## Si, pair made of a substitutional Au atom and a Fe interstitial defect, charge -1, spin 2, about Cs symmetry, nucleus: Si with 4 Si at 2.33 to 2.43 Å and 1 Fe at 2.41 Å, 2.41 Å from the atom with the most spin, mean of 2 alike
hybrid DFT (HSE06) results
remark: the ground state is unsure; the isotropic part lacks core polarization
smallest-magnitude principal value of the ²⁹Si hyperfine tensor: 2.32 MHz
intermediate-magnitude principal value of the ²⁹Si hyperfine tensor: 3.64 MHz
²⁹Si A-tensor eigenvalue of greatest magnitude: 7.05 MHz